monoclinic SrPdO3 [C2/c] / DFT-HSE06 / calculated smallest valence-to-conduction band separation at the same k-point 1.97 eV / bandgap calculated with spin–orbit coupling (SOC) 1.95 eV
orthorhombic CsCuUTeSe2 [Cmcm] / DFT-HSE06 / calculated smallest valence-to-conduction band separation at the same k-point 1.80 eV
cubic La2O3 [Ia-3] / DFT-HSE06 / calculated smallest valence-to-conduction band separation at the same k-point 5.11 eV / ρ 5.93 g/cm3 / energy relative to competing phases -484 meV per atom [experimental value: density = 5.898 g/cm³ (cubic); La2O3 (C-form, Ia-3): optical gap = 5.6 eV (film, onset of strong absorption, UV absorption edge)]
tetragonal GeSi9 [I-4] / DFT-HSE06 / calculated smallest valence-to-conduction band separation at the same k-point 1.81 eV / bandgap calculated with spin–orbit coupling (SOC) 1.09 eV / ρ 2.65 g/cm3 / energy relative to competing phases 5 meV per atom
KTaO2 [P63/mmc] / DFT-HSE06 / calculated smallest valence-to-conduction band separation at the same k-point 1.96 eV
cubic Cs2B12H12 [Fm-3] / DFT-HSE06 / calculated smallest valence-to-conduction band separation at the same k-point 6.47 eV / bandgap calculated with spin–orbit coupling (SOC) 6.47 eV
trigonal HfAl4C4 [P-3m1] / DFT-HSE06 / calculated smallest valence-to-conduction band separation at the same k-point 1.35 eV / bandgap calculated with spin–orbit coupling (SOC) 0.45 eV
tetragonal K2MgSiS4 [P42/mcm] / DFT-HSE06 / calculated smallest valence-to-conduction band separation at the same k-point 3.28 eV